DFT results

With rVV10, we obtain for ZrRuI6 in P31m (remark: doubtful) a harmonic average of the effective mass of holes over crystal directions of 6.562 m0.
Calculations on trirutile ZnTa2O6 with TASK yield a harmonic average of the effective mass of holes over crystal directions of 2.095 m0.
Calculations on monoclinic Ag2SiS3 in Cc with GGA-PBEsol (remark: doubtful) yield a harmonic average of the effective mass of holes over crystal directions of 0.766 m0.
With GGA-PBEsol, we obtain for triclinic ordered CuIn0.5Al0.5Se0.5S1.5 in P1 a harmonic average of the effective mass of holes over crystal directions of 0.389 m0, a G_Hill of 29.24 GPa, a modulus of elasticity (Hill average) of 78.06 GPa, a Poisson's ratio (Voigt–Reuss–Hill average) of 0.335 and a longitudinal acoustic velocity (polycrystalline average) of 5.071 km s⁻¹.
Calculations on CaLaAgSeTe2 in Cmcm with GGA-PBEsol yield a harmonic average of the effective mass of holes over crystal directions of 0.495 m0, a G_Hill of 20.57 GPa, a modulus of elasticity (Hill average) of 53.73 GPa, a Poisson's ratio (Voigt–Reuss–Hill average) of 0.306 and a longitudinal acoustic velocity (polycrystalline average) of 3.465 km s⁻¹.
Calculations on trigonal Pb2SnS2Se in P3m1 with HSEsol (remark: doubtful: the gap is so narrow that the bands may be inverted) yield a harmonic average of the effective mass of holes over crystal directions of 0.098 m0.
Calculations on monoclinic PNO2F6 in C2/m with rVV10 (remark: doubtful) yield a harmonic average of the effective mass of holes over crystal directions of 9.066 m0.
Calculations on orthorhombic ordered Cs0.5K0.5AuF4 in Imm2 with GGA-PBEsol yield a harmonic average of the effective mass of holes over crystal directions of 2.873 m0.
Calculations on tetragonal lithium copper gallium selenide (LiCuGa2Se4) in I-42m with AM05 yield a harmonic average of the effective mass of holes over crystal directions of 0.363 m0.
Calculations on SrHfV2O8 in P-3m1 with r²SCAN+D3(BJ) (remark: doubtful) yield a harmonic average of the effective mass of holes over crystal directions of 2.110 m0.
With r²SCAN, we obtain for BaAg2GeSSe3 in P1 a harmonic average of the effective mass of holes over crystal directions of 0.404 m0.
With GGA-PBEsol, we obtain for ZnHgC4N4Se3S in P1 (remark: doubtful) a harmonic average of the effective mass of holes over crystal directions of 3.033 m0.